formula & space group & case & theory & Debye temperature from elastic constants [K] \\
\hline
ordered LuTe0.5S0.5 & R-3m, rhombohedral & - & HSE06 & 229.9 \\
NiAl2 & Fm-3m & on the lattice of PdAl2 & PBEsol & 431.1 \\
InAl3As3Sb & Amm2 & - & SevenNet-l3i5 (machine-learned potential) & 269.2 \\
ordered Hf0.5Zr0.5O2 & Pm, monoclinic & - & HSEsol & 515.7 \\
In2Ga4AsPSb4 & Cm, monoclinic & - & PET-OMAD-S (machine-learned potential) & 224.1 \\
AlGaWO6 & P-31c, trigonal & - & r2SCAN & 626.9 \\
Sr2WTiO6 & C2/m, monoclinic & - & HSE06 & 544.2 \\
KLaSSe & R3m, rhombohedral & - & r2SCAN & 255.9 \\
ZrTaHf6 & Amm2, orthorhombic & - & r2SCAN & 206.7 \\
Y5HfN6 & C2/m, monoclinic & - & PBEsol & 609.3 \\
NbV5 & Cmmm & - & PBEsol & 313.5 \\
HfZr2N2 & Immm, orthorhombic & - & PBEsol & 471.8 \\